Within r2SCAN+rVV10, Tl<sub>2</sub>PoO<sub>3</sub> in #62 is found to have an atomic volume of 20.1 Å³ per atom. NdV<sub>2</sub>O<sub>9</sub>I in #57 was studied in r2SCAN, of the electrons alone, at long wavelengths, where its optical refractive index equals 2.054 and its birefringence equals 0.112. Within phonons alone in PBEsol, at 300 K, Sn<sub>2</sub>LaLi in #63 is found to have an electron λ<sub>mfp</sub>(300 K) of 7.8 nm. Na2Al2O(BO3)2 in P-31c was studied in r²SCAN (remark: without LO-TO splitting), where its highest optical phonon frequency at Γ equals 1285 cm^-1.